Computed values

| Formula | Space group | Functional | ΔEf [eV per atom] |
|---|---|---|---|
| Ag2Hg5Al4Se12 | P2_1 | r2SCAN+rVV10 | -0.56 |